Computed values

Crystal & Space group & Functional & Remark & Result \\
\hline
CaCo2F6 & P-31m & r2SCAN+U & without scattering by spins & BTE-calculated LTC along the a axis at room temperature using r2SCAN+U 6.63 W m⁻¹ K⁻¹; lattice contribution to the thermal conductivity along b at room temperature (Peierls–Boltzmann equation, r2SCAN with a Hubbard U correction) 6.63 W m⁻¹ K⁻¹; c-axis lattice thermal conductivity at room temperature from the Boltzmann transport equation with r2SCAN+U 4.79 W m⁻¹ K⁻¹; lattice thermal conductivity along the most conductive direction at room temperature (BTE, r2SCAN+U) 6.63 W m⁻¹ K⁻¹; r2SCAN+U BTE mean phonon thermal conductivity at room temperature neglecting phonon-isotope scattering 6.02 W m⁻¹ K⁻¹ \\
WO2F & C2/c, no. 15 & r2SCAN+U & without scattering by spins & BTE-calculated LTC along the a axis at room temperature using r2SCAN+U 11.02 W m⁻¹ K⁻¹; lattice contribution to the thermal conductivity along b at room temperature (Peierls–Boltzmann equation, r2SCAN with a Hubbard U correction) 12.34 W m⁻¹ K⁻¹; c-axis lattice thermal conductivity at room temperature from the Boltzmann transport equation with r2SCAN+U 12.75 W m⁻¹ K⁻¹; lattice thermal conductivity along the most conductive direction at room temperature (BTE, r2SCAN+U) 12.75 W m⁻¹ K⁻¹; r2SCAN+U BTE mean phonon thermal conductivity at room temperature neglecting phonon-isotope scattering 11.81 W m⁻¹ K⁻¹ \\
CoPO4 & Cc, no. 9 & r2SCAN+U & without scattering by spins & BTE-calculated LTC along the a axis at room temperature using r2SCAN+U 1.17 W m⁻¹ K⁻¹; lattice contribution to the thermal conductivity along b at room temperature (Peierls–Boltzmann equation, r2SCAN with a Hubbard U correction) 1.16 W m⁻¹ K⁻¹; c-axis lattice thermal conductivity at room temperature from the Boltzmann transport equation with r2SCAN+U 1.29 W m⁻¹ K⁻¹; lattice thermal conductivity along the most conductive direction at room temperature (BTE, r2SCAN+U) 1.31 W m⁻¹ K⁻¹; r2SCAN+U BTE mean phonon thermal conductivity at room temperature neglecting phonon-isotope scattering 1.19 W m⁻¹ K⁻¹ \\
NiWO4 & P2/c & r2SCAN+U & without scattering by spins & BTE-calculated LTC along the a axis at room temperature using r2SCAN+U 8.43 W m⁻¹ K⁻¹; lattice contribution to the thermal conductivity along b at room temperature (Peierls–Boltzmann equation, r2SCAN with a Hubbard U correction) 6.88 W m⁻¹ K⁻¹; c-axis lattice thermal conductivity at room temperature from the Boltzmann transport equation with r2SCAN+U 12.35 W m⁻¹ K⁻¹; lattice thermal conductivity along the most conductive direction at room temperature (BTE, r2SCAN+U) 12.35 W m⁻¹ K⁻¹; r2SCAN+U BTE mean phonon thermal conductivity at room temperature neglecting phonon-isotope scattering 9.30 W m⁻¹ K⁻¹ \\
MgFeTi(PO4)3 & R3c, no. 161 & r2SCAN+U & without scattering by spins & BTE-calculated LTC along the a axis at room temperature using r2SCAN+U 3.47 W m⁻¹ K⁻¹; lattice contribution to the thermal conductivity along b at room temperature (Peierls–Boltzmann equation, r2SCAN with a Hubbard U correction) 3.47 W m⁻¹ K⁻¹; c-axis lattice thermal conductivity at room temperature from the Boltzmann transport equation with r2SCAN+U 3.14 W m⁻¹ K⁻¹; lattice thermal conductivity along the most conductive direction at room temperature (BTE, r2SCAN+U) 3.47 W m⁻¹ K⁻¹; r2SCAN+U BTE mean phonon thermal conductivity at room temperature neglecting phonon-isotope scattering 3.37 W m⁻¹ K⁻¹ \\
double perovskite Ba2MnMoO6 & Fm-3m & r2SCAN+U & without scattering by spins & BTE-calculated LTC along the a axis at room temperature using r2SCAN+U 3.64 W m⁻¹ K⁻¹; lattice contribution to the thermal conductivity along b at room temperature (Peierls–Boltzmann equation, r2SCAN with a Hubbard U correction) 3.64 W m⁻¹ K⁻¹; c-axis lattice thermal conductivity at room temperature from the Boltzmann transport equation with r2SCAN+U 3.64 W m⁻¹ K⁻¹; lattice thermal conductivity along the most conductive direction at room temperature (BTE, r2SCAN+U) 3.64 W m⁻¹ K⁻¹; r2SCAN+U BTE mean phonon thermal conductivity at room temperature neglecting phonon-isotope scattering 3.66 W m⁻¹ K⁻¹ \\
MgV5O12 & P1, no. 1 & r2SCAN+U & without scattering by spins & BTE-calculated LTC along the a axis at room temperature using r2SCAN+U 2.87 W m⁻¹ K⁻¹; lattice contribution to the thermal conductivity along b at room temperature (Peierls–Boltzmann equation, r2SCAN with a Hubbard U correction) 2.03 W m⁻¹ K⁻¹; c-axis lattice thermal conductivity at room temperature from the Boltzmann transport equation with r2SCAN+U 2.11 W m⁻¹ K⁻¹; lattice thermal conductivity along the most conductive direction at room temperature (BTE, r2SCAN+U) 2.91 W m⁻¹ K⁻¹; r2SCAN+U BTE mean phonon thermal conductivity at room temperature neglecting phonon-isotope scattering 2.28 W m⁻¹ K⁻¹ \\
ZnPt3O6 & Cmmm, no. 65 & r2SCAN+U & - & BTE-calculated LTC along the a axis at room temperature using r2SCAN+U 22.21 W m⁻¹ K⁻¹; lattice contribution to the thermal conductivity along b at room temperature (Peierls–Boltzmann equation, r2SCAN with a Hubbard U correction) 16.47 W m⁻¹ K⁻¹; c-axis lattice thermal conductivity at room temperature from the Boltzmann transport equation with r2SCAN+U 27.72 W m⁻¹ K⁻¹; lattice thermal conductivity along the most conductive direction at room temperature (BTE, r2SCAN+U) 27.72 W m⁻¹ K⁻¹; r2SCAN+U BTE phonon MFP at 50% thermal conductivity accumulation at room temperature 119.5 nm; r2SCAN+U BTE mean phonon thermal conductivity at room temperature neglecting phonon-isotope scattering 22.48 W m⁻¹ K⁻¹ \\
AgAsO4 & C2/c, no. 15 & r2SCAN+U & - & BTE-calculated LTC along the a axis at room temperature using r2SCAN+U 13.26 W m⁻¹ K⁻¹; lattice contribution to the thermal conductivity along b at room temperature (Peierls–Boltzmann equation, r2SCAN with a Hubbard U correction) 4.40 W m⁻¹ K⁻¹; c-axis lattice thermal conductivity at room temperature from the Boltzmann transport equation with r2SCAN+U 10.47 W m⁻¹ K⁻¹; lattice thermal conductivity along the most conductive direction at room temperature (BTE, r2SCAN+U) 13.69 W m⁻¹ K⁻¹; r2SCAN+U BTE phonon MFP at 50% thermal conductivity accumulation at room temperature 41.0 nm; r2SCAN+U BTE mean phonon thermal conductivity at room temperature neglecting phonon-isotope scattering 9.30 W m⁻¹ K⁻¹ \\
MgNiAs2O7 & P21/c, no. 14 & r2SCAN+U & without scattering by spins & BTE-calculated LTC along the a axis at room temperature using r2SCAN+U 3.50 W m⁻¹ K⁻¹; lattice contribution to the thermal conductivity along b at room temperature (Peierls–Boltzmann equation, r2SCAN with a Hubbard U correction) 3.47 W m⁻¹ K⁻¹; c-axis lattice thermal conductivity at room temperature from the Boltzmann transport equation with r2SCAN+U 4.03 W m⁻¹ K⁻¹; lattice thermal conductivity along the most conductive direction at room temperature (BTE, r2SCAN+U) 4.19 W m⁻¹ K⁻¹; r2SCAN+U BTE mean phonon thermal conductivity at room temperature neglecting phonon-isotope scattering 3.51 W m⁻¹ K⁻¹ \\
Ca2Ni3O8 & C2/m, no. 12 & r2SCAN+U & - & BTE-calculated LTC along the a axis at room temperature using r2SCAN+U 15.19 W m⁻¹ K⁻¹; lattice contribution to the thermal conductivity along b at room temperature (Peierls–Boltzmann equation, r2SCAN with a Hubbard U correction) 21.10 W m⁻¹ K⁻¹; c-axis lattice thermal conductivity at room temperature from the Boltzmann transport equation with r2SCAN+U 23.46 W m⁻¹ K⁻¹; lattice thermal conductivity along the most conductive direction at room temperature (BTE, r2SCAN+U) 23.61 W m⁻¹ K⁻¹; r2SCAN+U BTE phonon MFP at 50% thermal conductivity accumulation at room temperature 72.4 nm; r2SCAN+U BTE mean phonon thermal conductivity at room temperature neglecting phonon-isotope scattering 20.24 W m⁻¹ K⁻¹ \\
InMoO4 & Cmmm & r2SCAN+U & without scattering by spins & BTE-calculated LTC along the a axis at room temperature using r2SCAN+U 14.23 W m⁻¹ K⁻¹; lattice contribution to the thermal conductivity along b at room temperature (Peierls–Boltzmann equation, r2SCAN with a Hubbard U correction) 9.80 W m⁻¹ K⁻¹; c-axis lattice thermal conductivity at room temperature from the Boltzmann transport equation with r2SCAN+U 27.57 W m⁻¹ K⁻¹; lattice thermal conductivity along the most conductive direction at room temperature (BTE, r2SCAN+U) 27.57 W m⁻¹ K⁻¹; r2SCAN+U BTE mean phonon thermal conductivity at room temperature neglecting phonon-isotope scattering 17.37 W m⁻¹ K⁻¹ \\
Ca6AlCr3Si6O24 & C2/c & r2SCAN+U & without scattering by spins & BTE-calculated LTC along the a axis at room temperature using r2SCAN+U 9.11 W m⁻¹ K⁻¹; lattice contribution to the thermal conductivity along b at room temperature (Peierls–Boltzmann equation, r2SCAN with a Hubbard U correction) 9.33 W m⁻¹ K⁻¹; c-axis lattice thermal conductivity at room temperature from the Boltzmann transport equation with r2SCAN+U 9.28 W m⁻¹ K⁻¹; lattice thermal conductivity along the most conductive direction at room temperature (BTE, r2SCAN+U) 9.88 W m⁻¹ K⁻¹; r2SCAN+U BTE mean phonon thermal conductivity at room temperature neglecting phonon-isotope scattering 9.48 W m⁻¹ K⁻¹ \\
ilmenite-type MnSnO3 & R-3, no. 148 & r2SCAN+U & without scattering by spins & BTE-calculated LTC along the a axis at room temperature using r2SCAN+U 9.35 W m⁻¹ K⁻¹; lattice contribution to the thermal conductivity along b at room temperature (Peierls–Boltzmann equation, r2SCAN with a Hubbard U correction) 9.35 W m⁻¹ K⁻¹; c-axis lattice thermal conductivity at room temperature from the Boltzmann transport equation with r2SCAN+U 6.98 W m⁻¹ K⁻¹; lattice thermal conductivity along the most conductive direction at room temperature (BTE, r2SCAN+U) 9.35 W m⁻¹ K⁻¹; r2SCAN+U BTE mean phonon thermal conductivity at room temperature neglecting phonon-isotope scattering 8.63 W m⁻¹ K⁻¹ \\
perovskite TmCrO3 & - & r2SCAN+U & without scattering by spins & BTE-calculated LTC along the a axis at room temperature using r2SCAN+U 9.29 W m⁻¹ K⁻¹; lattice contribution to the thermal conductivity along b at room temperature (Peierls–Boltzmann equation, r2SCAN with a Hubbard U correction) 7.82 W m⁻¹ K⁻¹; c-axis lattice thermal conductivity at room temperature from the Boltzmann transport equation with r2SCAN+U 8.38 W m⁻¹ K⁻¹; lattice thermal conductivity along the most conductive direction at room temperature (BTE, r2SCAN+U) 9.29 W m⁻¹ K⁻¹; r2SCAN+U BTE mean phonon thermal conductivity at room temperature neglecting phonon-isotope scattering 8.53 W m⁻¹ K⁻¹ \\
CoAs2O6 & P-31m, no. 162 & r2SCAN+U & without scattering by spins & BTE-calculated LTC along the a axis at room temperature using r2SCAN+U 23.83 W m⁻¹ K⁻¹; lattice contribution to the thermal conductivity along b at room temperature (Peierls–Boltzmann equation, r2SCAN with a Hubbard U correction) 23.83 W m⁻¹ K⁻¹; c-axis lattice thermal conductivity at room temperature from the Boltzmann transport equation with r2SCAN+U 12.42 W m⁻¹ K⁻¹; lattice thermal conductivity along the most conductive direction at room temperature (BTE, r2SCAN+U) 23.83 W m⁻¹ K⁻¹; r2SCAN+U BTE mean phonon thermal conductivity at room temperature neglecting phonon-isotope scattering 20.05 W m⁻¹ K⁻¹ \\